DFT results

According to rSCAN, Mo2SSe3 in P3m1 has an electron band mass of 0.71 m_0.
At the rev-vdW-DF2 level, Zr2Sn2SSe7 in P3m1 shows an electron band mass of 0.42 m_0.
At the DFT-LDA level, CdSnO2 in P4/nmm (at 2 GPa) shows an electron band mass of 0.58 m_0.
According to WC, Sn2GeSiO8 in Cmm2 has an electron band mass of 0.21 m_0.
According to PBEsol+D3(BJ)-ATM, GeSiC2 in P-6m2 (uniaxial strain ∥ [0001]: -0.5%) has an electron band mass of 0.35 m_0.
According to GGA-PBEsol, HfSnO4 in Pmma (-4.5% biaxial strain in the (100) plane) has an electron band mass of 0.80 m_0.
At the DFT-LDA level, AlGaIn2O6 in R3 shows an electron band mass of 0.23 m_0.
According to r²SCAN, Hf2LuKSe6 in Amm2 has an electron band mass of 0.62 m_0.
At the GGA-PBEsol level, Al5As4Sb in R3m (uniaxial strain ∥ [0001]: +1.6%) shows an electron band mass of 0.32 m_0.
At the GGA-PBEsol level, In2GaAlN4 in P3m1 (+2.4% uniaxial strain along [0001], other dimensions held) (remark: doubtful: the gap is so narrow that the bands may be inverted) shows an electron band mass of 0.06 m_0.
At the WC level, La2NBr3 in Ibam (pressure: 3 GPa) shows an electron band mass of 1.11 m_0.
According to DFT-LDA, AlInScN3 in Imm2 has an electron band mass of 0.52 m_0.